First-principles data

Compound & Symmetry & System & Functional & Result \\
\hline
Pt₂InF₈ & C2/m & - & r2SCAN+rVV10 & mean distance to the nearest neighbour 1.980 Å; lattice constant c 5.559 Å; mean distance from the Pt site to its 4 nearest neighbours 1.976 Å \\
V₄CN₃ & Pmm2 & with the lattice vectors of Ta₄CN₃ & DFT-r2SCAN & mean distance to the nearest neighbour 2.224 Å; mean distance from the V site to its 6 nearest neighbours 2.234 Å \\
Mg₂ZnO₃ & I4/mmm & +2.4% uniaxial deformation along [110], cell otherwise fixed & DFT-r2SCAN & mean distance to the nearest neighbour 2.102 Å; shortest distance from Zn to its first shell of neighbours 2.114 Å; longest distance from Zn to its first shell of neighbours 2.164 Å \\
Ta2B & R3m & on the lattice of Zr2B & DFT-r2SCAN & mean distance to the nearest neighbour 2.513 Å; mean distance from the Ta site to its first shell of neighbours 2.998 Å \\
CsBr₂ & C2/m & with the lattice vectors of FrBr₂ & DFT-r2SCAN & mean distance to the nearest neighbour 3.017 Å; mean distance from the Cs site to its 9 nearest neighbours 3.875 Å \\
ordered Mg₀.₅Zn₀.₅O & P4/nmm & +3% uniaxial deformation along [100], cell otherwise fixed & DFT-r2SCAN & mean distance to the nearest neighbour 2.107 Å; shortest distance from O to its first shell of neighbours 2.096 Å; longest distance from O to its first shell of neighbours 2.153 Å \\
Cd₂TaAlB₈ & P6/mmm & with the lattice vectors of Mg₂TaAlB₈ & DFT-r2SCAN & mean distance to the nearest neighbour 1.983 Å; mean distance from the Cd site to its 12 nearest neighbours 2.587 Å \\
CsIrSe₂ & P3̄m1 & with the lattice vectors of CsIrS₂ & DFT-r2SCAN & mean distance to the nearest neighbour 2.693 Å; mean distance from the Se site to its 3 nearest neighbours 2.475 Å \\
IrNiCu & P3m1 & on the lattice of CoNiCu & DFT-r2SCAN & mean distance to the nearest neighbour 2.434 Å; mean distance from the Ir site to its 12 nearest neighbours 2.516 Å \\
BaLaZr₂O₅ & P4/mmm & with the lattice vectors of BaLaTi₂O₅ & DFT-r2SCAN & mean distance to the nearest neighbour 2.170 Å; mean distance from the Zr site to its 5 nearest neighbours 2.018 Å \\
TlIn3H4Se4 & P1 & on the lattice of TlIn3H4S4 & r2SCAN+D3(BJ) & mean distance to the nearest neighbour 1.984 Å; mean distance from the Se site to its first shell of neighbours 2.649 Å \\
YGaAl₃N₅ & Imm2 & (100)-plane biaxial strain: +1.5%, cell clamped out of plane & DFT-r2SCAN & mean distance to the nearest neighbour 1.968 Å; shortest distance from Y to its first shell of neighbours 2.222 Å; longest distance from Y to its first shell of neighbours 2.226 Å \\
Ag₂BaSrSb₂ & P4̄m2 & with the lattice vectors of Na₂BaSrSb₂ & DFT-r2SCAN & mean distance to the nearest neighbour 3.350 Å; mean distance from the Ag site to its 4 nearest neighbours 3.370 Å \\
Ca₂Y₄SO₇ & R3m & with the lattice vectors of Ca₂In₄SO₇ & DFT-r2SCAN & mean distance to the nearest neighbour 2.230 Å; mean distance from the Y site to its first shell of neighbours 2.232 Å \\
rutile-type SiO₂ & - & -3% uniaxial deformation along [100], cell otherwise fixed & DFT-r2SCAN & mean distance to the nearest neighbour 1.756 Å; shortest distance from O to its first shell of neighbours 1.756 Å; longest distance from O to its first shell of neighbours 1.776 Å \\
moissanite-6H (SiC) & - & (0001)-plane biaxial strain: +2.4%, cell clamped out of plane & DFT-r2SCAN & mean distance to the nearest neighbour 1.899 Å; shortest distance from C to its first shell of neighbours 1.896 Å; longest distance from C to its first shell of neighbours 1.923 Å \\
TaW2MoAs4 & Pmm2 & on the lattice of TaW2MoP4 & DFT-r2SCAN & mean distance to the nearest neighbour 2.467 Å; mean distance from the As site to its 6 nearest neighbours 2.474 Å \\
Si & Ia3̄ & (001)-plane biaxial strain: -3%, cell clamped out of plane & DFT-r2SCAN & mean distance to the nearest neighbour 2.307 Å; shortest distance from Si to its first shell of neighbours 2.307 Å; longest distance from Si to its first shell of neighbours 2.350 Å \\
TaRuSi & Cmcm & with the lattice vectors of TaCoSi & DFT-r2SCAN & mean distance to the nearest neighbour 2.387 Å; mean distance from the Ru site to its 6 nearest neighbours 2.362 Å \\
W2Nb2CN3 & Amm2 & on the lattice of Ta2Nb2CN3 & DFT-r2SCAN & mean distance to the nearest neighbour 2.221 Å; mean distance from the W site to its 6 nearest neighbours 2.219 Å \\
Pb₂CdS₂Se & Cm & (001)-plane biaxial strain: +3%, cell clamped out of plane & DFT-r2SCAN & mean distance to the nearest neighbour 2.674 Å; shortest distance from Pb to its first shell of neighbours 2.760 Å; longest distance from Pb to its first shell of neighbours 3.587 Å \\
SrMg₂P₂ & P3̄m1 & +2.4% uniaxial deformation along [0001], cell otherwise fixed & DFT-r2SCAN & mean distance to the nearest neighbour 2.714 Å; shortest distance from Mg to its first shell of neighbours 2.597 Å; longest distance from Mg to its first shell of neighbours 2.670 Å \\
TiSiO₄ & C222₁ & with the lattice vectors of SnSiO₄ & DFT-r2SCAN & mean distance to the nearest neighbour 1.651 Å; mean distance from the Ti site to its 4 nearest neighbours 1.804 Å \\
Cd₃PBrI₂ & Pm & with the lattice vectors of Cd₃PClI₂ & DFT-PBEsol & mean distance to the nearest neighbour 2.609 Å; mean distance from the Br site to its 3 nearest neighbours 2.771 Å \\
Sc2InAlN4 & Pm & +1.5% biaxial strain in the (010) plane, other dimensions held & DFT-r2SCAN & mean distance to the nearest neighbour 2.020 Å; shortest distance from In to its first shell of neighbours 2.181 Å; longest distance from In to its first shell of neighbours 2.243 Å \\
BaFCl & P4/nmm & with the lattice vectors of EuFCl & DFT-PBEsol & mean distance to the nearest neighbour 2.650 Å; mean distance from the Ba site to its 4 nearest neighbours 2.500 Å \\
In₃AlN₂As₂ & Cm & with the lattice vectors of Ga₃AlN₂As₂ & DFT-PBEsol & mean distance to the nearest neighbour 2.159 Å; mean distance from the In site to its first shell of neighbours 2.263 Å \\
Y3ScCu4 & P4/mmm & on the lattice of Y3ScIr4 & DFT-r2SCAN & mean distance to the nearest neighbour 2.877 Å; mean distance from the Cu site to its 14 nearest neighbours 3.109 Å \\
Ti₂Sn & P6₃/mmc & (0001)-plane biaxial strain: +3%, cell clamped out of plane & DFT-r2SCAN & mean distance to the nearest neighbour 2.811 Å; shortest distance from Ti to its first shell of neighbours 2.811 Å; longest distance from Ti to its first shell of neighbours 3.144 Å \\
HfTiZrSn & P4mm & on the lattice of HfTiNbSn & DFT-r2SCAN & mean distance to the nearest neighbour 2.916 Å; mean distance from the Zr site to its 14 nearest neighbours 3.153 Å \\
TaZrC & P31m & with the lattice vectors of TaNbC & DFT-r2SCAN & mean distance to the nearest neighbour 2.165 Å; mean distance from the Zr site to its 3 nearest neighbours 2.242 Å \\
ordered TaSe₀.₇₅S₁.₂₅ & P3m1 & with the lattice vectors of Pd₄Se₃S₅ & r2SCAN+D3(BJ) & mean distance to the nearest neighbour 2.442 Å; mean distance from the Ta site to its 6 nearest neighbours 2.509 Å \\